monoclinic Y₃Ta₆ON₁₁ (space group Cm, #8), distant pair / DFT-PBEsol / density of states within about 0.4 eV of the Fermi level: 0.226 states/eV per atom
mitrofanovite Pt₃Te₄ (space group R-3m, #166), N_Te defect (site 2 of 2), substituted fraction x = 1/16 / r2SCAN+D3(BJ) / density of states within about 0.4 eV of the Fermi level: 0.333 states/eV per atom
tetragonal V₄Pt₅Pd (space group P4/mmm, #123), Ir_Pt defect (site 3 of 3), dopant: Ir, 20% / DFT (LDA) / density of states within about 0.4 eV of the Fermi level: 0.824 states/eV per atom
BaSr2Ca4 (space group P3m1), neutral Sr-on-Ba antisite, 28-atom cell / DFT-r2SCAN / largest shift of a host atom: 0.036 Å
tetragonal PdTi₂Ge₂ (space group P4/mbm, #127), (1 0 0) surface plane, film thickness 6.4 Å / DFT-PBEsol / density of states within about 0.2 eV of the Fermi level: 0.900 states/eV per atom
orthorhombic PdCrO₄ (space group Cmmm, #65) / r2SCAN+rVV10 / density of states within about 0.2 eV of the Fermi level: 0.390 states/eV per atom / spin polarisation near the Fermi level: 94.12 % / largest spin moment on one atom: 2.134 μB
trigonal Sc₃MnAl₃Si₂ (space group P31m, #157), neutral Si_Al defect, relative to the pure elements, supercell of 27 atoms / r2SCAN+rVV10 (remark: not the ground state) / defect formation energy: 0.07 eV
monoclinic Au₃Ag₄In₂ (space group C2/m, #12), (0 0 1) surface plane, film thickness 8.2 Å / DFT-HSE06 / work function: 4.49 eV
MoW3Sb6 (space group Cm) / DFT-r2SCAN / energy of formation: 0.21 eV/atom
monoclinic WMo₂Al₈ (space group C2/m, #12), Hg_Al defect (next to 8 Al, 3 Mo and 1 W), substituted fraction x = 1/24 / HSE12s / density of states within about 0.4 eV of the Fermi level: 0.195 states/eV per atom
Ba2ZnIn (space group I4/mmm) / DFT-PBEsol / bulk modulus: 26 GPa
K3BP2 (space group C2/c), neutral Ar interstitial, 24-atom cell, from the pure elements / DFT (LDA) (remark: doubtful: it includes the strain energy of another functional's geometry) / defect formation energy: 0.62 eV
Cs2KI3 (space group P-3m1), (11-20) surface, 10.5 Å film / DFT-PBEsol / calculated band gap: 3.57 eV
CuSbTe (space group Pnma) / DFT-r2SCAN / energy of formation: -0.08 eV/atom
rhombohedral Zr₂Nb₃Fe (space group R-3m, #166) / DFT-r2SCAN / density of states within about 0.4 eV of the Fermi level: 0.851 states/eV per atom
cubic FeZrF₆ (space group Fm-3m, #225), neutral V_Fe defect, relative to the pure elements, supercell of 32 atoms / DFT-r2SCAN (remark: doubtful: the run may have ended in a false, metastable or unconverged electronic or spin state) / defect formation energy: 1.90 eV
tetragonal Ru₄NiAl₅ (space group P4/mmm, #123), Fe_Ni defect, substituted fraction x = 1/4 / PET-OMat-S (machine-learned potential) / substitution energy: 0.78 eV
tetragonal Ta₃Al₂ (space group P4/mbm, #127), (1 0 0) surface plane, film thickness 10.4 Å / WC / density of states within about 0.2 eV of the Fermi level: 0.719 states/eV per atom
monoclinic Sr₂CdTeO₆ (space group C2/m, #12), (0 1 0) surface plane, film thickness 11.5 Å / HSEsol / electron affinity: 4.29 eV
NaO (space group Immm), (010) surface, 4.8 Å film / CHGNet 0.3.0 (machine-learned potential) / surface energy: 0.29 J/m2
Ca2O2Cl3 (space group C2/m), (010) surface, 10.0 Å film / DFT-PBEsol / density of states within about 0.2 eV of the Fermi level: 0.650 states/eV per atom
monoclinic In₄NP₂As (space group Cm, #8), (0 1 0) surface plane, film thickness 4.0 Å / r2SCAN+rVV10 / surface energy: 0.63 J/m2
orthorhombic In₅PAs₄ (space group Imm2, #44), (0 1 0) surface plane, film thickness 10.7 Å / GW (G0W0 from r2SCAN) / calculated band gap: 1.66 eV
monoclinic Sc₃Pd₂Al₂Ga₂ (space group Pm, #6) / DFT (LDA) (remark: doubtful: it includes the strain energy of another functional's geometry) / energy of formation: -0.83 eV/atom